First-principles data

[PBEsol] Hg2Te3Zn (Cmc21, no. 36): mixing energy relative to ZnTe and HgTe in the P63mc structure = 3.329 meV/atom